First-principles data

When the reaction Ni* + 2 Cl* + H(Me2amd)(g) → Ni vacancy + NiCl(Me2amd)(g) + HCl(g) (Me2amd = N,N'-dimethylacetamidinate) at a top Ni atom (originally bonded to 5 Cl) on (10-14) surface of NiCl<sub>2</sub> (surface unit cell of 1.44 nm²) is calculated with rev-vdW-DF2//r2SCAN+rVV10 (remark: r2SCAN+rVV10 missed its lab check on which materials etch; its electronic state is in doubt), the energy of the overall reaction per atom removed is 2.84 eV.
We ran rev-vdW-DF2//r2SCAN+rVV10 on C<sub>2</sub>H<sub>6</sub>(ads) on surface-fluorinated monoclinic-phase HfO<sub>2</sub>(-111) with 18.3 F per 100 Å² (intact molecule, surface coverage 0.76 nm^-2) (remark: not checked against measurements; the surface is metastable, as it has a lower form) and found that its energy of adsorption, negative when adsorption is favorable is -0.19 eV.
When initially bare AlN(10-10) with 2.2 N per nm² removed and 3 Cl put in place of each (surface unit cell of 0.93 nm²) is calculated with HSE06//r2SCAN+rVV10, the highest occupied energy level in the top half of the slab with respect to vacuum is -7.84 eV and the E<sub>LUMO</sub> − E<sub>vac</sub> for the upper half of the slab is -2.98 eV.
When a layer of atomic H on the Pt(111) surface (14.8 H/nm²) is calculated with BEEF-vdW on rescaled rev-vdW-DF2 geometries (remark: the same calculation in rev-vdW-DF2 missed its lab check on pure metals), the mean adsorption energy per H atom (H taken from gaseous ½ H2, negative if exothermic) is -0.19 eV.
When the decomposition of surface-bound SiBr<sub>3</sub> to surface-bound SiBr<sub>2</sub> and bromine adatom on Mo(111) is calculated with rev-vdW-DF2 (remark: not checked against measurements), the reaction energy at infinite separation of the adsorbed species is -0.99 eV.
We ran ωB97X-D3(BJ) on an intermediate of the gas-phase silylation Ir(Me-amd)(CO)2 + SiH4 → Ir(SiH3)(CO)2 + HMe-amd (singlet, whose only reacting bonds are the old Ir-N and the new Ir-Si; HMe-amd: N,N'-dimethylacetamidine, Me-amd: N,N'-dimethylacetamidinate) and found that its Ir-N internuclear distance for the bond broken in going from reactants to products is 2.10 Å, its Ir-N Mayer bond order (bond broken by the reaction) is 0.85, its H-Si internuclear distance for the bond broken in going from reactants to products is 2.79 Å, its H-Si Mayer bond order (bond broken by the reaction) is 0.06, its Ir–Si distance (bond formed in the reaction) is 2.40 Å and its MBO of the Ir–Si bond that forms in the reaction is 0.84.
We ran LAK on r2SCAN geometries on a Zn atom (bonded to 4 O; 3.49 Å from the defect) at an O vacancy holding one H (charge -1; as H on metal; the missing O was bonded to 1 In and 3 Zn; nearest metals Zn at 1.5 Å, Zn at 2.0 Å, Zn at 2.1 Å, In at 2.1 Å and In at 3.5 Å) in amorphous In-Zn-O with In:Zn = 1:3 (remark: such values missed their lab check; a learned potential made the glass; it may ionize in a larger cell; metals trap two of the electrons, and in HSE06 such forms are almost never as stable as charge +1) and found that its zinc-67 quadrupolar coupling C_Q is 20.7 MHz.
We ran r2SCAN on HSE06 geometries on a N interstitial (N<sub>i</sub>) in α-Al<sub>2</sub>O<sub>3</sub> (R-3c, rhombohedral) (charge +2, spin 1/2, about C1 symmetry, nucleus: Al with 6 O at 1.79 to 2.13 Å, 2.91 Å from the atom with the most spin) (remark: a lower, rearranged state exists) and found that its aluminum-27 nuclear quadrupole coupling eQV_zz/h is 7.23 MHz and its N↑ − N↓ in the atom's Voronoi cell is 0.006 electrons.